Computed values

cubic Mg2Sn, (001) biaxial strain, ε = -1.5% / PBEsol / lowest optical phonon at the zone centre (negative if imaginary): 196.3 cm⁻¹
zinc-blende BP in F-43m, (001) biaxial strain, ε = +3% / WC / energy relative to the unstrained cell: 23.55 meV/atom / mean in-plane stress, positive in tension: 10.19 GPa
TaRuNiAl in P4mm / r2SCAN / volume: 13.9 Å³ per atom
CdPbSe2 in P-4m2 / WC / hole mass (harmonic mean over directions): 0.633 m_e